Calculated properties

Task: estimate the transition-state theory on HSE06-D3(BJ)//r²SCAN+rVV10 result for the reaction AsH3(g) → AsH2* + H* (dissociative adsorption; AsH2 goes to the Si atom and H to the Ge atom) at the two atoms of one dimer (bare Si and bare Ge) on clean (001) surface of silicon with 2×1 periodicity (2.36 nm² cell) (remark: r2SCAN+rVV10 missed its lab check on barriers).
Answer: log10 of the rate coefficient in s⁻¹ for crossing the barrier out of the adsorbed state at 1000 °C 9.7

Task: estimate the transition-state theory on r²SCAN+rVV10 result for the reaction O-HfCl3* + Me2NNH2 → O-HfCl2(NHNMe2)* + HCl (co-reactant's ligand exchange; following O-H* + HfCl4 → O-HfCl3* + HCl; the grafted Hf is bonded to one O and one OH of the surface) on hydroxylated α-cristobalite SiO2(101) with 4.9 single silanols per nm² (1.63 nm² cell) (remark: this method missed its lab check on barriers; a barrierless path may exist; a lower path may exist; the products lie above the transition state; the saddle may be that of another motion).
Answer: log10 of the rate coefficient in s⁻¹ for crossing the barrier out of the adsorbed state at 400 °C 7.3

Task: estimate the transition-state theory on rev-vdW-DF2//r²SCAN+rVV10 result for the reaction Si2H5* + H* → SiH2* + SiH4(g) (elimination from an adsorbed fragment; the group's SiH3 leaves with the other site's H) at two neighbouring rebonded atoms at a step's foot (Si-Si2H5 and Si-H) on otherwise hydrogen-terminated Si(001) 2x1 surface with rebonded SB-type steps (4.73 nm² cell) (remark: not checked against measurements).
Answer: decadic logarithm of the kinetic constant for passing over the barrier, k in s⁻¹, at 400 °C -6.7, decadic logarithm of the kinetic constant for passing over the barrier, k in s⁻¹, at 600 °C -2.4, decadic logarithm of the kinetic constant for passing over the barrier, k in s⁻¹, at 800 °C 0.2 and decadic logarithm of the kinetic constant for passing over the barrier, k in s⁻¹, at 1000 °C 2.0

Q: What does transition-state theory on rev-vdW-DF2//r²SCAN+rVV10 give for the reaction O-Hf(NMe2)3* → O-HfH(NMe2)2* + MeN=CH2 (β-hydride elimination; following O-H* + Hf(NMe2)4 → O-Hf(NMe2)3* + HNMe2; the grafted Hf is bonded to two O of the surface) on hydroxylated monoclinic HfO2(-111), with 2.3 terminal OH and 2.3 bridging OH per nm² (1.31 nm² cell) (remark: not checked against measurements; the products lie above the transition state; the saddle may be that of another motion)?
A: The decadic logarithm of the kinetic constant for passing over the barrier, k in s⁻¹, at 100 °C is -11.7, the decadic logarithm of the kinetic constant for passing over the barrier, k in s⁻¹, at 200 °C is -6.6, the decadic logarithm of the kinetic constant for passing over the barrier, k in s⁻¹, at 300 °C is -3.3 and the decadic logarithm of the kinetic constant for passing over the barrier, k in s⁻¹, at 400 °C is -0.9.

Task: estimate the transition-state theory on RPBE//r²SCAN+rVV10 result for the etch step *MoO2 + *F → MoO2F(g) (the Mo is an adatom, and takes F from the terrace) on Mo(110) with 0.9×10¹⁴ cm⁻² F adsorbed on the terrace (1.12 nm² cell) (remark: not checked against measurements; the products lie above the transition state).
Answer: decimal logarithm of the rate constant for surmounting the barrier (s⁻¹) at T = 25 °C 5.8, decimal logarithm of the rate constant for surmounting the barrier (s⁻¹) at T = 250 °C 8.8 and decimal logarithm of the rate constant for surmounting the barrier (s⁻¹) at T = 600 °C 10.4

Task: estimate the transition-state theory on rev-vdW-DF2//r²SCAN+rVV10 result for the etch step *WBr + *Br → WBr2(g) (the W is an adatom, and takes Br from the terrace) on W(110) with 3.5×10¹⁴ cm⁻² Br adsorbed on the terrace (1.13 nm² cell) (remark: not checked against measurements; a higher saddle may lie on the way; its electronic state is in doubt; the products lie above the transition state).
Answer: decimal logarithm of the rate constant for surmounting the barrier (s⁻¹) at T = 25 °C 6.6, decimal logarithm of the rate constant for surmounting the barrier (s⁻¹) at T = 250 °C 9.3 and decimal logarithm of the rate constant for surmounting the barrier (s⁻¹) at T = 600 °C 10.7

Q: What does transition-state theory on ωB97M-V//r²SCAN+rVV10 give for the reaction O-H* + GaEt3 → O-GaEt2* + C2H6 (first ligand exchange) on hydroxylated β-Ga2O3(010), with 5.8 terminal OH and 5.8 bridging OH per nm² (1.37 nm² cell) (remark: r2SCAN+rVV10 missed its lab check on barriers; a lower path may exist)?
A: The log10 of the rate coefficient in s⁻¹ for crossing the barrier out of the adsorbed state at 100 °C is 1.8, the log10 of the rate coefficient in s⁻¹ for crossing the barrier out of the adsorbed state at 200 °C is 4.1, the log10 of the rate coefficient in s⁻¹ for crossing the barrier out of the adsorbed state at 300 °C is 5.5 and the log10 of the rate coefficient in s⁻¹ for crossing the barrier out of the adsorbed state at 400 °C is 6.6.

Task: estimate the transition-state theory on rev-vdW-DF2//r²SCAN+rVV10 result for the etch step (*C)3SiH + H2O(g) + H2O(g) → (*C)3Si(OH) + H2(g) + H2O(g) (H2O replacing H, with a second H2O as the proton's relay) on 4H-SiC(0001) with a monolayer of H (one on each outermost Si atom) (0.98 nm² cell) (remark: r2SCAN+rVV10 missed its lab check on barriers; on the hexagonally stacked one of this polytype's two terraces).
Answer: common logarithm of the rate coefficient in s⁻¹ for crossing the barrier from the adsorbed state at 25 °C -11.1, common logarithm of the rate coefficient in s⁻¹ for crossing the barrier from the adsorbed state at 250 °C -2.8 and common logarithm of the rate coefficient in s⁻¹ for crossing the barrier from the adsorbed state at 600 °C 1.5

Task: estimate the transition-state theory on HSE06-D3(BJ)//r²SCAN+rVV10 result for the reaction N-H* + Sn(NMe2)4 → N-Sn(NMe2)3* + HNMe2 (first ligand exchange) on β-Si3N4(0001) bearing 6.0 NH2 groups and 6.0 NH groups per nm² (1.50 nm² cell) (remark: r2SCAN+rVV10 missed its lab check on barriers; a higher saddle may lie on the way).
Answer: log10 of the rate coefficient in s⁻¹ for crossing the barrier out of the adsorbed state at 100 °C -0.6, log10 of the rate coefficient in s⁻¹ for crossing the barrier out of the adsorbed state at 200 °C 2.3, log10 of the rate coefficient in s⁻¹ for crossing the barrier out of the adsorbed state at 300 °C 4.1 and log10 of the rate coefficient in s⁻¹ for crossing the barrier out of the adsorbed state at 400 °C 5.4

Task: estimate the transition-state theory on RPBE//r²SCAN+rVV10 result for the etch step *Re + *Cl → ReCl(g) (the Re is an adatom, and takes Cl from the terrace) on Re(0001) with 1.0 Cl per nm² on its terrace (1.05 nm² cell) (remark: not checked against measurements; the products lie above the transition state).
Answer: decimal logarithm of the rate constant for surmounting the barrier (s⁻¹) at T = 25 °C 3.6, decimal logarithm of the rate constant for surmounting the barrier (s⁻¹) at T = 250 °C 7.7 and decimal logarithm of the rate constant for surmounting the barrier (s⁻¹) at T = 600 °C 9.9